crystal & space group & case & method & net spin moment of the cell [μB] & largest spin moment on one atom [μB] \\
\hline
monoclinic AlB6N7 & C2, monoclinic & neutral interstitial hydrogen atom (H_{i}), 56 atoms per supercell & DFT (PBEsol) & 1 & 0.166 \\